Computed values

| Formula | Theory | Shortest distance across [Å] | Interface dipole [eV] |
|---|---|---|---|
| Ti2AlC(0001)/cubic LaAlO3(110) | r²SCAN+rVV10 | 2.00 | 1.80 |